First-principles data

We ran r2SCAN on an O atom (bonded to 1 In, 1 Ga and 1 Zn; 3.19 Å from the defect) at an O vacancy (charge +2; the missing O was bonded to 1 In and 2 Ga; nearest metals Ga at 1.9 Å, Ga at 2.2 Å, In at 2.7 Å, Ga at 3.2 Å and Zn at 3.5 Å) in amorphous InGaZnO4 of low density (5.24 g/cm³) (remark: not checked against measurements; a learned potential made the glass; without the cell's charged background, about 0.2 eV higher per unit of positive charge; with the core hole its sign may differ) and found that its initial-state oxygen 1s core-electron binding energy minus its mean value in the film without defects is -0.06 eV and its change in the atom's initial-state O 1s binding energy on introducing the defect is 0.06 eV.
We ran rev-vdW-DF2//r2SCAN+rVV10 on the reaction Si* + F* + SiH4(g) → SiH* + SiH3F(g) at a top Si atom (originally bonded to 3 O and 1 F) on amorphous-phase SiO2, θ(F) = 4.1 nm⁻² (in-plane supercell area: 1.45 nm2) (remark: not checked against measurements; one patch of a glass that a learned potential made) and found that its reaction energy for uptake of the ligand is 0.21 eV.
We ran PBEsol on intermetallic Li8Pb3 (R-3m) (relaxed using the r2SCAN functional) and found that its ⟨v_F⟩ is 7.56 ×10⁵ m/s.
We ran HSE06-D3//r2SCAN+rVV10 on AlMeCl2 adsorbed on fluorinated α-Al2O3(0001), with 15.3 bridging F per nm² (undissociated, 0.73 molecules/nm²) (remark: not checked against measurements; counts from the monomer, though the vapour can be largely dimers) and found that its E_ads (negative for stable adsorption) is -0.53 eV.
When the bond scission of adsorbed CHNH2 that gives CHNH* and H* on molybdenum (110) is calculated with RPBE//rev-vdW-DF2 (remark: not checked against measurements), the reaction energy at infinite separation of the adsorbed species is -1.03 eV.
When WF6 adsorbed on chlorinated m-HfO2(-111) (2.3 nm⁻² terminal Cl, 6.9 nm⁻² bridging Cl) (undissociated, 0.76 molecules/nm²) is calculated with HSE06-D3//r2SCAN+rVV10 (remark: not checked against measurements), the E_ads (negative for stable adsorption) is -0.42 eV.
When the band of the bend of CH bonded to two C (mixed with the C-C stretch of CH bonded to two C; the highest in wavenumber of 8 such; 2 modes per cell) at the reacting site after the step aniline → NHPh* + H* (aniline dissociates at a bond to H) on bare Cu(111) surface (slab model with a cell area of 0.9 nm²) is calculated with PBEsol (remark: such values missed their lab check in r2SCAN+rVV10; the product may have lower forms), the intensity-weighted average harmonic wavenumber is 1433 1/cm.
We ran r2SCAN+rVV10//rev-vdW-DF2 on the reaction Al(CH3)2Cl* → Al(CH3)2* + Cl* on Al-terminated γ-TiAl(110) precovered with 8.8 Cl per nm² (periodic surface cell of 1.37 square nanometres) (remark: the same calculation in rev-vdW-DF2 missed its lab check on clean surfaces' barriers; the barrier may be far too high, as the path may not begin at the reactant's lowest pose; the surface itself rearranges; counts from the reactant's rearranged layer; the search may have missed a lower arrangement of the layer; may include a further rebuilding of the surface; the layer is metastable; getting through the layer probably has a higher barrier; the slab's lower magnetic state isn't used) and found that its TS energy vs. gas-phase reactant is 0.59 eV.
We ran r2SCAN molecular dynamics on a recoiling Si atom in Si (Fd-3m) (bonded to 4 Si, 144-atom cell at 0 K, kicked about 3° off [311], 32° from pointing at a bonded neighbour, on a line that passes 1.2 Å from the Si atom 2.0 Å ahead, one trajectory after a recoil of 11.9 eV) and found that its kinetic energy of the primary knock-on atom at 3.76 fs is 11.02 eV, its kinetic energy of the primary knock-on atom at 5.05 fs is 10.30 eV, its kinetic energy of the primary knock-on atom at 7.79 fs is 8.20 eV, its kinetic energy of the primary knock-on atom at 10.92 fs is 5.68 eV, its kinetic energy of the primary knock-on atom at 16.87 fs is 3.49 eV and its kinetic energy of the primary knock-on atom at 25.93 fs is 2.01 eV.
When Int2 (Si(OH)2F-OSi(OH)3 + NH3, Si–O cleavage, SiO2 cluster model, aq.) (3 further explicit waters, etchant at 1 mol/L, associative path; at this point: adduct) is calculated with B3LYP-D4/C-PCM, the Si–O distance to the leaving group is 1.712 angstrom, the Si–N bond distance (new bond) is 1.959 angstrom and the angle subtended at the central atom by the added group and the leaving group is 88 degrees.
When the band of the O-H stretch of OH bonded to Ga (3 modes per cell) on GaN(0001) with 0.75 ML OH and 0.25 ML H2O on the top-layer Ga atoms (slab model with a cell area of 1.0 nm²) is calculated with r2SCAN+rVV10 (remark: the slab has an unscreened polarization field), the average bond length for the stretching mode is 0.965 angstrom and the axial component of the bond's Cartesian interatomic force constant is 48.6 eV/Å².
When wz-ZnO with a cation-site Ca concentration of 8.33% ((0001) film, -3% biaxial strain, one Zn44Ca4O48 SQS, single-domain) is calculated with r2SCAN (remark: the same calculation in r2SCAN+rVV10 missed its lab check), the effective d33 of a film clamped by its substrate, along the film normal is 3.84 pm/V.
When RuO4 adsorbed on bare TiN(100) surface (cell footprint 1.16 nm², gas pressure set to 10 Pa) is calculated with transition-state theory on r2SCAN+rVV10 (remark: not checked against measurements; the adsorbed molecule has a nearly broken bond), the common logarithm of the fraction of sites occupied by the intact molecule at equilibrium at 250 °C, disregarding reactions is 0.0.
When one HCl molecule in amorphous SiOCN containing 11 atomic percent hydrogen (modeled as Si40O40N18C10H14) (at one cell's bottleneck, in a ring of 8 Si, 1 C, 2 N and 5 O atoms, centred 2.19 Å from the nearest atom of the undisturbed glass, closest contact H to H 2.09 Å, at the transition state) is calculated with r2SCAN+rVV10 (remark: the glass is a bond-switching model; for the intact gas, which may also react with the glass), the net Bader charge on the molecule is -0.01 e, the bond length of the molecule is 1.281 angstrom, the maximum atomic displacement of the glass is 0.33 angstrom and the strain energy stored in the glass is 0.22 eV.
When Gd/Sc co-doped o-HfO2 (nonpolar Pbcn, 3.12 cation% Gd, 3.12 cation% Sc, 1.56% of O sites vacant for charge compensation) (cell and ions relaxed to zero stress, single Hf30GdScO63 SQS cell) is calculated with r2SCAN+rVV10 (remark: not checked against measurements), the total energy difference with respect to the polar Pca2_1 polymorph is 81.3 meV per formula unit.
We ran PBEsol on the band of the antisymmetric N-H stretch of hydrogen-bonded NH2 bonded to Si (6 modes per cell) on β-Si3N4(10-10) covered with NH2 (4.5 nm⁻²) and NH (4.5 nm⁻²) (slab model with a cell area of 1.3 nm²) (remark: not checked against measurements) and found that its out-of-plane IR intensity per cell is 3.3 km/mol.
We ran transition-state theory on optB88-vdW//r2SCAN+rVV10 on the reaction Hf(NEtMe)4 → Hf(NEtMe)3* + NEtMe* (Hf(NEtMe)4 = tetrakis(ethylmethylamido)hafnium) at a full inhibitor layer of butanal (bound by butanal → C4H7O* + ½ H2; 4.0 per nm²) on bare W(110) surface (cell footprint 1.48 nm², gas pressure set to 10 Pa) (remark: not checked against measurements; from a constrained structure, not a true saddle; the inhibitors move aside, over an unknown barrier; with estimated vibrations) and found that its log10 k_fwd (k_fwd in s⁻¹, adsorbed reactant) at 250 °C is -30.6.
When aqueous Ge-Si scission with OH⁻ as the etching species (Ge(OH)3-SiH3 cluster for SiGe) (associative pathway, 3 additional explicit waters, etchant concentration 1 mol/L) is calculated with PBE0-D3(BJ)/SMD//B3LYP-D4 (remark: this method missed its lab check; ωB97M-V's barriers for Ge and SiGe are far above those from measured etch rates), the Gibbs free energy barrier at 25 °C (largest rise from the reactants or any preceding minimum) is 78.0 kJ/mol and the common logarithm of the transition-state theory (TST) rate per bond per second in 1 molar etchant at 25 °C is -0.9.
We ran ωB97X-D3(BJ) on gaseous InMe3(py)⁻ (doublet, anion of: trimethyl(pyridine)indium) and found that its In–C distance (center to ligand) is 2.196 angstrom, its In–N distance is 2.193 angstrom, its smallest angle between two In–C bonds at the same In atom is 113 degrees, its largest angle subtended at In by two C atoms is 115 degrees, its smallest C–In–N bond angle is 103 degrees and its largest carbon–indium–nitrogen bond angle is 104 degrees.
We ran r2SCAN+rVV10 + transition-state theory with a kT/h prefactor on a-HfO2/a-InGaZnO4 interface with a nearby oxygen vacancy (0.1 Å into the amorphous InGaZnO4 from interface 2, total charge 0, reaction: the O vacancy + H2 → 2 H on its cations) (remark: one path at one site in one model; not checked against measurements) and found that its log10 of the reverse-reaction rate per second with zero-point vibrational energy correction, 125 °C is 8.4 and its log10 of the reverse-reaction rate per second with zero-point vibrational energy correction, 400 °C is 10.5.
When a molybdenum-on-indium substitution (Mo(In)) in c-indium sesquioxide (charge-state-specific ground-state geometry) is calculated with HSE06 (remark: an unsure charge correction; not checked against measurements), the V_rel (q = +3, E_F = VBM) is 1.3 Å3 and the relaxation volume of the defect with charge +3, electron chemical potential at the CBM is 19.1 Å3.
When a silver-on-aluminum substitution (Ag(Al)) in zinc-blende aluminium arsenide (F-43m) is calculated with r2SCAN, the nearest-neighbour Ag–As distance, charge state 0 is 2.53 angstrom, the off-center displacement of Ag (charge state 0) is 0.05 angstrom, the nearest-neighbour Ag–As distance, charge state -1 is 2.52 angstrom, the off-center displacement of Ag (charge state -1) is 0.03 angstrom, the nearest-neighbour Ag–As distance, charge state -2 is 2.52 angstrom and the off-center displacement of Ag (charge state -2) is 0.06 angstrom.
We ran harmonic transition-state theory on RPBE//rev-vdW-DF2 on the reaction Co(CH3CH(CH2)CH3)Cl* → CoCl* + CH3CH(CH2)CH3* on Al/Co-terminated CoAl(110) (remark: the program warned about an electronic state) and found that its log10 k_fwd (s⁻¹) at 200 °C is 13.0, its log10 k_fwd (s⁻¹) at 300 °C is 13.1, its log10 k_fwd (s⁻¹) at 400 °C is 13.1 and its log10 of the reverse rate coefficient in s⁻¹ per surface site at 300 °C, for unit coverages of the reacting species is 5.1.
We ran r2SCAN on interstitial zinc (Zn(i)) in wurtzite aluminium nitride (charge state +2) and found that its on-site spring constant k_min of zinc in the most compliant direction is 9.4 eV/Å², its on-site force constant of Zn along the intermediate principal axis is 9.6 eV/Å² and its on-site force constant of Zn along the stiffest direction is 23.3 eV/Å².